Calculated properties

| formula | symmetry | system | functional | workfunction [eV] |
|---|---|---|---|---|
| Al2NiTi | - | slab cut parallel to the (001) plane, around 12 Å in thickness, indices relative to the ordered structure's axes | optB86b-vdW | 4.18 |
| Nb5Te(010) | #65 | thickness t = 6.9 Å | PBEsol | 4.91 |
| AuV2S4(110) | #44 | thickness t = 9.2 Å | HSE06 | 4.84 |
| Y3N2(11-20) | #166 | thickness t = 5.2 Å | GAM | 2.77 |
| AlZn(100) | #129 | thickness t = 7.0 Å | r2SCAN | 3.97 |
| TiLiTe2(11-20) | #164 | thickness t = 9.7 Å | PBEsol | 4.41 |
| Zn2Au2LaMg(10-10) | #164 | thickness t = 7.8 Å | PBEsol | 3.90 |
| HfBeSi(11-20) | #194 | thickness t = 7.4 Å | LAK | 4.70 |